Simulation summary

r2SCAN+rVV10 run on KLi2CeSb2 (P-3m1) finished: net magnetic moment = 0.0 μB per atom